DFT results

When orthorhombic intermetallic Nb2Ni (space group Fmmm, orthorhombic) is calculated with r²SCAN+rVV10, the V/N is 15 A^3/atom.